Computed values

crystal & case & functional & Hirshfeld charge on the Rh in the first reactant [e] & F-H distance (reacting bond in the second reactant) [Å] & F-H Mayer bond order (reacting bond in the second reactant) & Hirshfeld charge on the F in the second reactant [e] \\
\hline
gas-phase conversion of the N,N'-dimethylacetamidinate complex Rh(Me-amd)(CO) to RhH(Me-amd)F(CO) by oxidative addition of HF & Me-amd: N,N'-dimethylacetamidinate & ωB97X-D3(BJ) & 0.21 & 0.93 & 0.97 & -0.22 \\